First-principles data

PBEsol+U run on MnHfF6 (R-3), (10-10) surface, 8.3 Å film finished: largest atomic spin magnetic moment = 4.721 μB
GGA-PBEsol run on δ-AuSn (P63/mmc), silicon incorporated on the tin sublattice, doped with 4.17% silicon (remark: doubtful) finished: average DOS within approximately ±0.4 eV of the Fermi level = 0.422 states/eV per atom
r2SCAN+rVV10 run on CaH2PbO2Br2 (010) surface (Cm), 7.8 Å thick layer (remark: doubtful: it includes the strain energy of another functional's geometry) finished: surface energy γ = 0.49 J/m^2
HSE run on Y2RhNi3Ga4 (C222) finished: average DOS within approximately ±0.4 eV of the Fermi level = 0.458 states/eV per atom
rVV10 run on RhBr3 (C2/m) finished: V/N = 26.6 Å^3/atom
BEEF-vdW run on TiTe (P4/nmm) finished: average DOS within approximately ±0.4 eV of the Fermi level = 0.814 states/eV per atom
HSE06+D3 run on ZnPSeS2 (C2/m) finished: V/N = 21.4 Å^3/atom
mBEEF run on CuRuBr6 (C2/m), isolated sheet, thickness of 2 layers finished: valence band maximum below the vacuum level = 6.85 eV